Computed values

According to DFT-r2SCAN, Sr3SnGe5P6 (Cm, #8) has a mass per unit volume of 4.493 g cm⁻³, an average nearest-neighbor distance of 2.630 Å, an a of 6.810 Å, a unit cell dimension b of 11.79 Å, a c lattice constant of 8.859 Å and a lattice parameter β (conventional cell) of 104.8 °.
At the DFT-PBEsol level, Mn2Ge4SeTe5 (C2/m, #12) (remark: not the ground state) shows a mass per unit volume of 6.483 g cm⁻³, an average nearest-neighbor distance of 2.814 Å, an a of 13.50 Å, a unit cell dimension b of 4.084 Å, a c lattice constant of 11.48 Å and a lattice parameter β (conventional cell) of 115.3 °.
At the DFT-PBEsol level, SrRuS3 (Pnma) shows a mass per unit volume of 4.954 g cm⁻³, an average nearest-neighbor distance of 2.479 Å, an a of 6.703 Å, a unit cell dimension b of 9.277 Å, a c lattice constant of 6.142 Å and a mean distance between the sulfur site and the 2 closest atoms of 2.394 Å.
At the DFT-r2SCAN level, Y2Pt4ZnPb3 (P-4m2, #115) shows a mass per unit volume of 12.57 g cm⁻³, an average nearest-neighbor distance of 2.792 Å, an a of 4.146 Å, a c lattice constant of 12.64 Å and an average distance from the Pb site to its first coordination shell of 2.784 Å.
According to DFT-PBEsol, Co5Ir2 (C2/m, #12) has a mass per unit volume of 14.22 g cm⁻³, an average nearest-neighbor distance of 2.499 Å, an a of 7.962 Å, a unit cell dimension b of 3.546 Å, a c lattice constant of 5.673 Å and a lattice parameter β (conventional cell) of 97.86 °.
According to DFT-PBEsol, VFeCoGa (F-43m, #216) (+0.8% uniaxial strain along [001]) has a mass per unit volume of 8.599 g cm⁻³, an average nearest-neighbor distance of 2.453 Å, a minimum distance from V to its nearest neighbors of 2.453 Å, a distance from V to its farthest first-shell neighbor of 2.453 Å and a ⟨ε_⊥⟩ of -0.359 %.
At the DFT-PBEsol level, VMnFeIn (F-43m, #216) (remark: doubtful) shows a mass per unit volume of 8.814 g cm⁻³, an average nearest-neighbor distance of 2.567 Å, an a of 5.929 Å and a mean distance between the indium site and the 8 closest atoms of 2.567 Å.
According to DFT-r2SCAN, Ga2B2As3Sb (P3m1) has a mass per unit volume of 5.464 g cm⁻³, an average nearest-neighbor distance of 2.240 Å, an a of 3.741 Å, a c lattice constant of 12.73 Å and a mean distance between the boron site and the 4 closest atoms of 2.213 Å.
According to DFT-PBEsol, CoSnF6 (I4/m) (spins alternating (110) planes) (remark: doubtful: the cells may differ in a second way, such as a distortion that only some of them made, so their differences needn't come from the stated change) has a mass per unit volume of 4.028 g cm⁻³.
According to DFT-r2SCAN, BaNiGe3 (I4mm, #107) has a mass per unit volume of 6.793 g cm⁻³, an average nearest-neighbor distance of 2.622 Å, an a of 4.467 Å, a c lattice constant of 10.14 Å and a mean distance between the nickel site and the 5 closest atoms of 2.450 Å.
According to DFT-HSE06, KCN5O2 (Cc, #9) has a mass per unit volume of 1.924 g cm⁻³, an average nearest-neighbor distance of 1.455 Å, an a of 11.57 Å, a unit cell dimension b of 5.211 Å, a c lattice constant of 8.794 Å and a lattice parameter β (conventional cell) of 94.86 °.
At the DFT-PBEsol level, ReFe (Pmma, #51) shows a mass per unit volume of 16.49 g cm⁻³, an average nearest-neighbor distance of 2.548 Å, an a of 4.160 Å, a unit cell dimension b of 2.628 Å, a c lattice constant of 4.459 Å and a mean distance between the rhenium site and the 12 closest atoms of 2.589 Å.